DFT results

## LiZnBO₃ (No. 2), neutral missing O atom (site 5 of 6), 48-atom simulation cell, with respect to the elemental phases
r2SCAN-L results
remark: doubtful: it includes the strain energy of another functional's geometry
formation enthalpy: 5.28 eV

## InAl₃As₃Sb(112̄0) (No. 156), 10.4 Å thick film
DFT-LDA results
E_vac − E_CBM: 3.98 eV

## Ca-Y-Au-Ag compound CaYAuAg (No. 216), neutral missing Ca atom, 32-atom simulation cell, with respect to the elemental phases
BLYP results
remark: doubtful: it includes the strain energy of another functional's geometry
formation enthalpy: 1.64 eV

## MgGa₅O₈ (magnesium gallium oxide) (No. 216)
DFT (PBEsol) results
heat of formation: -1.99 eV/atom